First-principles data

Formula  Symmetry  Method  Remark  net magnetization [μ_B/atom]  experimental value
Mo2Ni3P  P4_332  r²SCAN  the magnetic order is undecided  0.0  -
LaCoSi  P4/nmm  r²SCAN  -  0.0  -
Ca4SnSb3  P3m1  r²SCAN  -  0.0  -
Be5Zn7P8  P-4m2  r²SCAN  -  0.0  -
PbHg3CdZn4Sn3O16  P1  r²SCAN  -  0.0  -
Fe6Si2N  I4/mmm  r²SCAN  -  0.0  -
ZnS2  Pa-3  r²SCAN  -  0.0  -
Mn4Fe10AlB4  P-4m2  r²SCAN  the magnetic order is undecided  1.6  -
ordered In0.5Al0.5O  R-3m  r²SCAN  -  0.0  -
Cd2In3Sn3O12  I2_13  r²SCAN  -  0.0  -
Ga4Ti7O20  C2/m  r²SCAN  -  0.0  -
Ta5Ni4P4  I4/m  r²SCAN  -  0.0  -
CaTa4N3  R-3m  r²SCAN  -  0.0  -
NdPtSi  I4_1md  r²SCAN  4f moments left out  0.0  -
ordered BeTe0.5Se0.5  I-42d  r²SCAN  -  0.0  -
CoNi  Pmma  r²SCAN  -  1.3  Co0.5Ni0.5 (alloy, Fm-3m): saturation moment per atom 1.14 μB